Computed values

compound	space group	system	method	remark	result
process MoOBr(g) + e⁻ → MoBr(g) + O⁺(g) + 2e⁻	-	-	PBE0-D3(BJ)//ωB97X-D3(BJ)	not checked against measurements	thermochemical threshold Eth(0 K) 19.73 eV
GaAs	-	arsenic–oxygen defect pair (AsGa–OAs), charge +1, atom: As with 3 As at 2.48 Å and 1 O at 3.11 Å, part of the defect	PBEsol ΔSCF on r2SCAN geometries	such values missed their lab check; one k-point can split like atoms by about 0.3 eV; less sure, as charge may have moved towards the hole	binding-energy shift of the As 3d photoemission peak from its position in the defect-free material 1.13 eV
orthorhombic antipolar ZrO2 (space group No. 61, Pbca) containing scandium on 12.5% and niobium on 12.5% of its cation sites	-	zero external stress, random alloy modelled by one Zr24Sc4Nb4O64 SQS	DFT-PBEsol	not checked against measurements	energy referenced to the polar Pca21 structure -10.6 meV per formula unit
isolated neutral B–Zr atom pair	-	lowest state found, E(AB) − E(A) − E(B)	scalar-relativistic CCSD(T)	not checked against measurements	interaction energy at a separation of 0.9 Å 60.04 eV; interaction energy at a separation of 1 Å 36.05 eV; interaction energy at a separation of 1.1 Å 21.69 eV; interaction energy at a separation of 1.2 Å 12.54 eV; interaction energy at a separation of 1.3 Å 6.858 eV; interaction energy at a separation of 1.4 Å 3.250 eV
the reaction TaI* → Ta* + I* on Si-terminated TaSi2(10-12)	-	-	rev-vdW-DF2	this method puts whole depositions too far uphill; the surface itself rearranges	reaction energy at infinite separation of the adsorbed species 0.98 eV
clean (100)-oriented TiN surface	-	reaction Ru(C6H6)(chd) → Ru(chd)* + C6H6* (Ru(C6H6)(chd) = (benzene)(1,3-cyclohexadiene)ruthenium) at a full inhibitor layer of aniline (bound by aniline → C6H6N* + ½ H2; 4.5 per nm²), less one molecule per cell,, surface cell area 1.78 nm², p = 10 Pa	transition-state theory on r2SCAN+rVV10	not checked against measurements; from a constrained structure, not a true saddle; its electronic state is in doubt; with estimated vibrations	log10 of the forward prefactor in s⁻¹ at 250 °C, with the adsorbed state as the initial state 13.0; log10 of the forward rate constant from the adsorbed state (s⁻¹) at 250 °C -17.5
gas-phase reaction Al(CH3)3 + SiH(OSiH3)3 → Al(Si(OSiH3)3)(CH3)2 + CH4	-	second reactant: a molecular model of a hydride; surface modeled: silica	ωB97X-D3(BJ)	-	ΔS‡ (298 K, 1 bar, singlet path, vs. separated reactants) -162.9 J/(mol K); ΔE_ZPE (singlet TS minus separated reactants) 0.2 kJ/mol
α-Al2O3	R-3c	C on Al's site next to interstitial O, charge +2, spin 1/2, about C1 symmetry, nucleus: O with 4 Al at 1.84 to 2.10 Å, 2.27 Å from the atom with the most spin	PBEsol on HSE06 geometries	-	¹⁷O isotropic hyperfine coupling constant -17.6 MHz; b(¹⁷O) in A∥ = a + 2b -17.3 MHz; ¹⁷O CQ 2.55 MHz; Voronoi atomic spin population ρ 0.105 electrons
orthorhombic Pca2_1 HfO2 with Al and Ti on 12.5% and 6.25% of the cation sites and compensating V_O on 3.12% of the O sites	-	zero external stress, random alloy modelled by one Hf26Al4Ti2O62 SQS	r2SCAN+rVV10	not checked against measurements; the polar phase is strongly distorted; uncertain, as one strain is very soft	bulk modulus (Voigt–Reuss–Hill average) 174 GPa; isotropic aggregate shear modulus, (GV + GR)/2 77 GPa
gaseous PHEt⁺	-	singlet, rearranged, cation of: ethylhydridophosphorus	ωB97X-D3(BJ)	-	minimum P-H distance 1.415 Å; minimum P-C distance 1.808 Å
Sn(NMe2)4 adsorbed on β-Si3N4(0001) with 6.0 F and 6.0 NH per nm²	-	molecular adsorption, coverage 0.67 nm⁻²	HSE06-D3//r2SCAN+rVV10	not checked against measurements	adsorption energy, negative when adsorption is favourable -0.75 eV
bare hexagonal La2O3(0001)	-	-	r2SCAN+rVV10	a thin slab's edges, which may be those of its other face	E_VBM vs. vacuum level -5.74 eV; conduction band edge position with respect to the vacuum level -1.34 eV
clean Mo(110)	-	reaction MoO2Cl2 → MoO2Cl* + Cl* at a full inhibitor layer of butylamine (bound by BuNH2 → C4H10N* + ½ H2; 5.9 per nm²), 1.54 nm² periodic slab model	rev-vdW-DF2//r2SCAN+rVV10	not checked against measurements; the inhibitors move aside, over an unknown barrier; the top may be a constrained point on the way into the layer	ETS relative to the separated reactants 1.71 eV
alpha-MoSi2	I4/mmm	niobium dopant on a molybdenum site (NbMo)	DFT (r2SCAN)	not checked against measurements	minimum principal component of the elastic dipole tensor (positive = expansive) 2.8 eV; intermediate eigenvalue of the elastic dipole tensor (positive for lattice expansion) 2.8 eV; maximum eigenvalue of the elastic dipole tensor Pij (positive = expansive) 8.2 eV
cubic NiSi2	Fm-3m	P randomly substituted for Si, 18% of Si sites, equivalent to 12.1 per 100 total lattice sites	DFT-PBEsol	-	atomic RMSD from ideal lattice sites 0.04 Å; largest principal strain against the perfect crystal at equal volume (in any cell, uncertain by up to 2 points) 0.5 %
amorphous In-Zn oxide (In:Zn = 1:1)	-	In atom (neighbours O at 2.07, 2.11, 2.16, 2.16 and 2.25 Å; nearest metal Zn at 2.91 Å; 5.29 Å from the defect) at an O vacancy (charge +1; the missing O was bonded to 2 In and 3 Zn; nearest metals Zn at 1.9 Å, In at 2.2 Å, Zn at 2.4 Å, Zn at 2.6 Å and In at 2.6 Å)	HSE06 on r2SCAN geometries	a learned potential made the glass; it may ionize in a larger cell; this form is never the stable one in HSE06	s-orbital spin population in the atom's PAW sphere 0.004 electrons; p-projected spin density integrated over the atomic PAW sphere 0.002 electrons; d-orbital spin population in the atom's PAW sphere 0.001 electrons